Calculated properties

OFR2 predicts that NiGe in P213 (remark: doubtful: the average over energy may be far from the value at the Fermi level itself, and can even change the other way) has an electronic density of states near the Fermi level (within about 0.2 eV) of 0.411 states/eV per atom.
OFR2 gives C3 Ta2 Zr2 in C2/m, no. 12 (pressure: 3 GPa) an electronic density of states near the Fermi level (within about 0.2 eV) of 0.291 states/eV per atom.